ordered Hg0.5Cd0.5Se (Pna21, #33) by r2SCAN+rVV10 → net magnetic moment 0.0 μB/atom
Ba2NI (R-3m) by PBE → net magnetic moment 0.0 μB/atom
Rb2Ni3Te4 (Fmmm, #69) by PBE → calculated least direct gap 0.39 eV
CaFe4P12 (Im-3, #204) by r²SCAN → net magnetic moment 0.1 μB/atom